Calculated properties

SrGaTlS₄ in P4/nbm / DFT-r2SCAN / lowest Γ-point phonon frequency excluding acoustic modes (imaginary reported as negative) 41.11 cm-1 / ε∞ (isotropic average) 5.798 / long-wavelength refractive index n∞ averaged over polarisation directions 2.408 / birefringence (ne − no) 0.414
ordered Hg₀.₂₅Zn₀.₇₅Te in P4̄3m / B3LYP+SOC / lowest Γ-point phonon frequency excluding acoustic modes (imaginary reported as negative) 37.55 cm-1